Computed values

* Bi3SbSe6 (R3m): DFT-LDA volume per atom 26.8 Å³/atom